Zn2ZrO4 (R-3m) by r2SCAN+rVV10 -> effective hole mass mh* along the direction of largest mass 15.28 m_e, splitting between the top two valence bands at the VBM 0.00 eV, smallest vertical gap to the next band up among states near the conduction band edge 0.18 eV, smallest energy separation to the next band among states near the valence band maximum 0.00 eV
Ca2Po5Te (P4/mmm) by r²SCAN -> spectral width of the transparent region above the lowest plasmon frequency 0.13 eV, hyperbolic bandwidth 0.00 eV, chroma √(a*² + b*²) 29, L* colour parameter 93, CIELAB a* -3, b* 29